Computed values

PBEsol ΔSCF on r2SCAN+rVV10 geometries gives a surface Ta atom (bonded to 10 Ta, and to Mo and 2 Cl of the adsorbate; level with the adsorbate-free surface's top heavy atom; one of 2 alike) beside intact adsorbed MoCl5 on clean Ta(110) (at a coverage of 0.81/nm²) (remark: its lab check passed, but had no case like this; at best metastable, as a reacted form is lower) a core-level Ta 4f7/2 binding energy (from the Fermi level, calibrated to one measured line) of 22.05 eV and a core-level Ta 4f7/2 binding-energy shift (relative to the substrate's own line) of 0.48 eV. r2SCAN ΔSCF on r2SCAN+rVV10 geometries gives a surface Ta atom (bonded to 3 N, and to O of the adsorbate; level with the adsorbate-free surface's top heavy atom; one of 2 alike) beside reacted HCOOH (split into CH2O (on Ta) and O (on Ta)) on bare θ-TaN(0001), ending in Ta (at a coverage of 1.12/nm²) (remark: its lab check passed, but had no case like this; the surface is metastable, as it has a lower form; its calibration, in a metal, may not carry over; other products may be lower) a core-level Ta 4f7/2 binding energy (from the Fermi level, calibrated to one measured line) of 22.99 eV.